Calculated properties

Within r2SCAN+rVV10, perovskite-type CaTiO₃ (pseudomorphic (111) layer, equibiaxial strain -2%, crystal symmetry P21/c, pseudocubic axis convention a ≤ b ≤ c) (remark: not checked against measurements) is found to have a lattice parameter a of 3.759 Å, a unit-cell dimension b of 3.791 Å, a c-axis length of 3.791 Å, a formula-unit volume of 53.97 Å^3, an average cation–anion–cation bond angle between linked octahedra of 153.5 degrees and a maximum deviation of the cell angles from 90° of 1.7 degrees. Within r2SCAN, the (11-20) twin boundary in WC-type TaN (remark: not checked against measurements) is found to have a work of separation (W_sep) of 5.83 J/m^2. Within RPBE ΔSCF on r2SCAN+rVV10 geometries, an F atom (bonded to S; one of 2 alike) of intact adsorbed SF4 on bare Rh(111) (coverage 1.01 per nm²) (remark: not checked against measurements) is found to have a core-level shift (CLS) of F 1s, after addition of the surface's pre-adsorption work function, with respect to F bonded to S and 1.56 Å from its heavy neighbour in the free SF₄ molecule of -5.13 eV. A H interstitial (Hᵢ) in 4H-SiC [P6₃mc, #186] (ground-state structure at each charge state q) was studied in DD-r2SCAN (remark: not checked against measurements), where its lowest principal elastic dipole moment at charge +1 and E_F = E_v (positive sign: defect expands the lattice) equals -0.2 eV, its P_2 (principal elastic dipole components ordered P_1 ≤ P_2 ≤ P_3, positive = expansive), q = +1, E_F = E_VBM equals 1.8 eV and its largest principal value of the elastic dipole tensor in charge state +1 with the Fermi level at the VBM (positive for lattice expansion) equals 7.1 eV. An In atom (bonded to 6 O at 2.03 to 2.50 Å) in amorphous In-Ga-Zn-O (In:Ga:Zn = 1:3:6) (melt-quench model no. 4, without defects) was studied in r2SCAN with semicore states (remark: such values missed their lab check, which had only other elements; a learned potential made the glass), where its ¹¹⁵In quadrupolar coupling constant C_Q equals -398 MHz. Within LAK + Boltzmann transport with a constant mean free path, hexagonal ZrNiGa [P-62m, #189] (r2SCAN-relaxed structure) (remark: not checked against measurements) is found to have a transverse orbital magnetoresistance Δρ/ρ at Bλ = 100 T nm (averaged over three axes) of 0.56 %, a transverse orbital magnetoresistance Δρ/ρ at Bλ = 1000 T nm (averaged over three axes) of 37 %, a longitudinal orbital MR ratio [ρ(B) − ρ(0)]/ρ(0) at Bℓ = 100 T nm, three-axis mean of 0.35 % and a longitudinal orbital MR ratio [ρ(B) − ρ(0)]/ρ(0) at Bℓ = 1000 T nm, three-axis mean of 20 %. γ-Co₂Zn₁₁ was studied in rev-vdW-DF2 (remark: not checked against measurements), where its E_form equals -0.09 eV per atom. A freestanding 0.68-nm-thick (111)-oriented thin film of cubic Pt [Fm-3m, #225] (3 ML thick) was studied in PBEsol + non-self-consistent spin-orbit coupling, where its DOS at E_F equals 1.63 states/(eV atom).